Task: estimate the r²SCAN result for Hf diffusion by exchange with a vacancy in zirconium [P6_3/mmc] (substituting for Zr, as a complex with a vacant Zr site).
Answer: magnetic moment of Hf (at the transition state) 0.25 μB, relaxation volume (at the transition state) -14.4 Å³ and shortest Hf-Zr distance (at the transition state) 2.80 Å